Computed values

At the r2SCAN meta-GGA level, Ga5As2PS3 (Pmm2) shows a mean Bader basin volume (Ga) of 14.6 Å³, a mean Bader basin volume (As) of 28.0 Å³, a mean Bader basin volume (P) of 25.9 Å³ and a mean Bader basin volume (S) of 30.3 Å³.
At the r2SCAN meta-GGA level, Sn3Zn8Ca3 (Immm) shows a mean Bader basin volume (Ca) of 14.4 Å³, a mean Bader basin volume (Zn) of 19.7 Å³ and a mean Bader basin volume (Sn) of 29.1 Å³.
According to r2SCAN meta-GGA, RhFeAs4 (P2/m) has a mean Bader basin volume (Fe) of 10.9 Å³, a mean Bader basin volume (Rh) of 15.8 Å³ and a mean Bader basin volume (As) of 17.8 Å³.
At the r2SCAN meta-GGA level, Hg2NaK3F9 (P-3m1) shows a mean Bader basin volume (K) of 21.5 Å³, a mean Bader basin volume (Na) of 7.2 Å³, a mean Bader basin volume (Hg) of 16.1 Å³ and a mean Bader basin volume (F) of 16.6 Å³.
According to r2SCAN meta-GGA, KLi4Pd3F12 (Im-3) has a mean Bader basin volume (K) of 15.9 Å³, a mean Bader basin volume (Li) of 3.0 Å³, a mean Bader basin volume (Pd) of 14.4 Å³ and a mean Bader basin volume (F) of 12.5 Å³.
According to r2SCAN meta-GGA, AuPd4Y (F-43m) has a mean Bader basin volume (Y) of 14.3 Å³, a mean Bader basin volume (Pd) of 16.9 Å³ and a mean Bader basin volume (Au) of 22.1 Å³.
At the r2SCAN meta-GGA level, Au13Mg3 (P4mm) shows a mean Bader basin volume (Mg) of 5.6 Å³ and a mean Bader basin volume (Au) of 20.0 Å³.
According to r2SCAN meta-GGA, Fe3Ta (Fm-3m) has a mean Bader basin volume (Ta) of 14.0 Å³ and a mean Bader basin volume (Fe) of 12.6 Å³.
According to r2SCAN+rVV10, C15H11Cl2NO4 (P-1) has a mean Bader basin volume (C) of 9.9 Å³, a mean Bader basin volume (H) of 5.7 Å³, a mean Bader basin volume (O) of 16.9 Å³, a mean Bader basin volume (N) of 7.1 Å³ and a mean Bader basin volume (Cl) of 29.4 Å³.
At the r2SCAN+U level, FeOF (Pmn21) shows a mean Bader basin volume (Fe) of 7.7 Å³, a mean Bader basin volume (O) of 12.9 Å³ and a mean Bader basin volume (F) of 12.6 Å³.
According to r2SCAN meta-GGA, Ti2Hf (P6/mmm) has a mean Bader basin volume (Hf) of 21.5 Å³ and a mean Bader basin volume (Ti) of 18.0 Å³.
At the r2SCAN meta-GGA level, GaCuNiBa (R3m) shows a mean Bader basin volume (Ba) of 29.7 Å³, a mean Bader basin volume (Ni) of 18.2 Å³, a mean Bader basin volume (Cu) of 18.0 Å³ and a mean Bader basin volume (Ga) of 20.5 Å³.
At the r2SCAN+rVV10 level, Bi2PtSr2 (C2/m) shows a mean Bader basin volume (Sr) of 20.8 Å³, a mean Bader basin volume (Pt) of 30.9 Å³ and a mean Bader basin volume (Bi) of 38.8 Å³.
At the r2SCAN meta-GGA level, Ga2Co21B6 (Fm-3m) shows a mean Bader basin volume (Co) of 10.2 Å³, a mean Bader basin volume (Ga) of 11.6 Å³ and a mean Bader basin volume (B) of 7.3 Å³.
According to r2SCAN meta-GGA, ordered Mg0.5Zn0.5Al (Pnma) has a mean Bader basin volume (Mg) of 6.8 Å³, a mean Bader basin volume (Zn) of 27.4 Å³ and a mean Bader basin volume (Al) of 18.0 Å³.
According to r2SCAN meta-GGA, NiSi2 (Cmce) has a mean Bader basin volume (Ni) of 12.3 Å³ and a mean Bader basin volume (Si) of 12.8 Å³.
At the r2SCAN meta-GGA level, Zn2InAl2 (I4/mmm) shows a mean Bader basin volume (Zn) of 20.4 Å³, a mean Bader basin volume (In) of 22.8 Å³ and a mean Bader basin volume (Al) of 13.9 Å³.
At the r2SCAN meta-GGA level, Ga2Ag6Mg (C2/m) shows a mean Bader basin volume (Mg) of 6.0 Å³, a mean Bader basin volume (Ag) of 18.8 Å³ and a mean Bader basin volume (Ga) of 17.3 Å³.
At the r2SCAN meta-GGA level, Tl2RhF8 (C2/m) shows a mean Bader basin volume (Tl) of 16.4 Å³, a mean Bader basin volume (Rh) of 11.8 Å³ and a mean Bader basin volume (F) of 13.4 Å³.
At the r2SCAN+U+rVV10 level, WCsCl6 (C2/c) shows a mean Bader basin volume (Cs) of 35.5 Å³, a mean Bader basin volume (W) of 11.6 Å³ and a mean Bader basin volume (Cl) of 29.3 Å³.
According to r2SCAN meta-GGA, Zr3TcHg2 (P4/mmm) has a mean Bader basin volume (Zr) of 15.5 Å³, a mean Bader basin volume (Tc) of 23.0 Å³ and a mean Bader basin volume (Hg) of 26.2 Å³.
According to r2SCAN meta-GGA, IrSc2 (Fd-3m) has a mean Bader basin volume (Sc) of 12.6 Å³ and a mean Bader basin volume (Ir) of 30.8 Å³.
According to r2SCAN+rVV10, ordered Rb1.5Na0.5ThTe3 (C2/m) has a mean Bader basin volume (Rb) of 30.2 Å³, a mean Bader basin volume (Na) of 10.7 Å³, a mean Bader basin volume (Th) of 24.6 Å³ and a mean Bader basin volume (Te) of 53.6 Å³.
According to r2SCAN+rVV10, TmH2Br (R-3m) has a mean Bader basin volume (Tm) of 13.4 Å³, a mean Bader basin volume (H) of 7.2 Å³ and a mean Bader basin volume (Br) of 31.2 Å³.